Simulation summary

Rb<sub>4</sub>Ag<sub>2</sub>SbP (Amm2, No. 38) by r2SCAN + SOC → r2SCAN band gap with spin-orbit coupling 1.47 eV
VMnFe (P3m1, No. 156) by r2SCAN → interband ε<sub>2</sub> averaged over 800–2500 nm 37
LaMnRhP<sub>2</sub> (I-4m2, No. 119) by r2SCAN → bulk modulus K 100 GPa
Hf<sub>2</sub>Pt<sub>9</sub>Zn (P4/mmm, No. 123) by r2SCAN → formation energy -0.92 eV per atom
BiRu<sub>2</sub>O<sub>7</sub> (I2<sub>1</sub>2<sub>1</sub>2<sub>1</sub>, No. 24) by r2SCAN → 6s-projected electron count per Bi site in the occupied bands 1.5, centre of gravity of the occupied Bi 6s states with respect to the Fermi energy -8.89 eV, 6p-projected electron count per Bi site in the occupied bands 1.2, centre of gravity of the occupied Bi 6p states with respect to the Fermi energy -4.35 eV, 4d-projected electron count per Ru site in the occupied bands 5.6, centre of gravity of the occupied Ru 4d states with respect to the Fermi energy -4.44 eV
NiRh2Ir2 (Immm), 193Ir Mössbauer spectrum by r2SCAN → δ(Ir) relative to metallic Ir 0.67 mm/s
Ti<sub>2</sub>MoRh<sub>9</sub> (P4/mmm, No. 123) by r2SCAN → imaginary part of the interband dielectric function at 0.5 eV 39, imaginary part of the interband dielectric function at 0.75 eV 45, imaginary part of the interband dielectric function at 1 eV 60, imaginary part of the interband dielectric function at 1.25 eV 49, imaginary part of the interband dielectric function at 1.5 eV 59, imaginary part of the interband dielectric function at 2 eV 49
MgMn<sub>4</sub>Ta<sub>4</sub>Nb<sub>4</sub>O<sub>24</sub> (P2, No. 3) by r2SCAN+U → cell volume per atom 11.8 Å³ per atom
Sc<sub>6</sub>IrAg<sub>5</sub> (Cmmm, No. 65) by r2SCAN → ε<sub>1</sub> at 633 nm -3.5, imaginary permittivity ε″ at 633 nm 8.6
KTlNpCl6 (P-31c) by r2SCAN+U → formation energy -1.96 eV per atom
Zr<sub>2</sub>Ni<sub>2</sub>Rh (P4/mbm, No. 127) by r2SCAN → imaginary part of the interband dielectric function at 3 eV 19, imaginary part of the interband dielectric function at 5 eV 9.5
Y4Ni3Pt (Pmm2) by r2SCAN → volume-normalized absorption cross section of a small nanosphere in water (400–700 nm) 18 μm²/μm³, volume-normalized absorption cross section of a small nanosphere in water (700–1350 nm) 5.2 μm²/μm³
Cs<sub>2</sub>KTaTe<sub>4</sub> (I-42m, No. 121) by r2SCAN+rVV10 → conduction-band effective mass 0.87 m0
RbIBr<sub>4</sub> (C2/c, No. 15) by r2SCAN+rVV10 → formation energy -0.74 eV per atom
Mg<sub>5</sub>Pt<sub>3</sub> (C2/m, No. 12) by r2SCAN → cell volume per atom 17.6 Å³ per atom
KTi3Bi5 (P6/mmm) by r2SCAN+rVV10 → ρ × λ (worst axis) 240 ×10⁻¹⁶ Ω m²
Na2PbSnF6 (R3) by r2SCAN → 6s-projected electron count per Pb site in the occupied bands 1.8, centroid of the occupied Pb 6s PDOS (E<sub>VBM</sub> = 0) -5.34 eV, 6p-projected electron count per Pb site in the occupied bands 0.8, centroid of the occupied Pb 6p PDOS (E<sub>VBM</sub> = 0) -3.48 eV, 5s-projected electron count per Sn site in the occupied bands 1.7, centroid of the occupied Sn 5s PDOS (E<sub>VBM</sub> = 0) -2.95 eV
Cr<sub>3</sub>W(PO<sub>4</sub>)<sub>6</sub> (P1, No. 1) by r2SCAN+U → tungsten electric field gradient (V<sub>zz</sub>) -2.29 ×10²¹ V/m², EFG asymmetry (W) 0.63
C<sub>12</sub>H<sub>16</sub>CaK<sub>2</sub>N<sub>12</sub>O<sub>16</sub> (C2/m, No. 12) by r2SCAN+rVV10 → ⟨V<sub>Bader</sub>⟩(K) 20.4 Å³, ⟨V<sub>Bader</sub>⟩(Ca) 12.0 Å³, ⟨V<sub>Bader</sub>⟩(C) 3.9 Å³, ⟨V<sub>Bader</sub>⟩(O) 17.5 Å³, ⟨V<sub>Bader</sub>⟩(N) 12.9 Å³, ⟨V<sub>Bader</sub>⟩(H) 1.9 Å³
Li3Tl3CaI8 (R-3m) by r2SCAN+rVV10 → calculated SOC-corrected minimum direct gap 2.71 eV
Ca<sub>2</sub>NiIr<sub>4</sub>P<sub>3</sub> (P-4m2, No. 115) by r2SCAN → ρ × λ (worst axis) 73.3 ×10⁻¹⁶ Ω m²
Ni<sub>3</sub>Ge (P6<sub>3</sub>/mmc, No. 194) by r2SCAN → shear modulus 72.9 GPa, Young's modulus of elasticity 197 GPa, Poisson coefficient 0.35, density 9.36 g/cm^3, bulk modulus B 215 GPa, universal anisotropy index (5G_V/G<sub>R</sub> + K<sub>V</sub>/K<sub>R</sub> − 6) 0.64
Y2V3O9 (P21) by r2SCAN+U shifted to the HSE06 gap → calculated offset of the absorption onset above the band gap 0.02 eV, threshold energy for direct absorption of 10 per micrometer 2.39 eV, α<sub>direct</sub> at λ = 589 nm 0.86 per μm, theoretical maximum power conversion efficiency of a 0.5 μm thick solar cell from direct absorption 20.0 %
CuZnTi(PO<sub>4</sub>)<sub>3</sub> (R3c, No. 161) by r2SCAN → splitting between the top valence band and the next same-spin band 0.04 eV